Calculated properties

[DFT (PBEsol)] OsFrF6 (R-3, #148), neutral vacancy on the F sublattice, 24-atom supercell, referenced to the pure elements: defect formation energy = 4.37 eV
[r²SCANh] SnMgCa (P4/nmm, #129), Ge incorporated on the Sn sublattice, substitution level 1/8 (remark: doubtful): calculated widest band gap in the vicinity of the Fermi level = 0.471 eV, calculated E_LUMO − E_HOMO = 0.471 eV
[DFT (PBEsol)] Zn3S2Te (Imm2, #44), neutral S-on-Te antisite defect, 30-atom supercell, referenced to the pure elements: defect formation energy = -0.86 eV
[r2SCAN meta-GGA] ferroelectric LiNbO3 (R3c), Se substituting for O, 1 in 24: a-axis lattice constant = 5.264 Å, unit-cell parameter c = 14.16 Å, mean distance between the dopant and its 4 nearest neighbours = 2.453 Å, change in cell volume per atom = 5.534 %
[r2SCAN meta-GGA] CsSr2BiO5 (Immm): atomic volume = 17.8 Å³/atom
[DFT (PBEsol)] Al8Cu, (100)-oriented film, thickness ≈ 8 Å, indexed as {110} in the underlying cubic cell, Ti substituted for the outermost Al: workfunction = 3.66 eV
[r2SCAN meta-GGA] Ti2AgLi3K4S8 (P1, #1) (remark: doubtful): direction-averaged hole mass mh (harmonic mean) = 1.823 m₀
[DFT (PBEsol)] FeB (iron monoboride) (Pnma, #62), (001) slab, 5.9 Å thick film: N(E) within ~0.2 eV of EF = 0.607 states/eV per atom, spin polarization near the Fermi level = -51.79 %, maximum spin magnetic moment on a single atom = 1.896 μ_B
[r2SCAN meta-GGA] HfZr3CN3 (P4mm), (110) surface, 9.1 Å film: surface energy per unit area = 1.58 J m⁻²
[MGGAC] SrGeV2O8 (100) (C2/m, #12), 8.4 Å thick film: ionization potential (IP) = 6.91 eV
[HISS] NpI3 (Cmcm), sheet, 1 layer: calculated VBM–CBM gap = 3.19 eV
[HSE06 hybrid DFT] FeMn3 (P63/mmc, #194): calculated VBM–CBM gap = 0.00 eV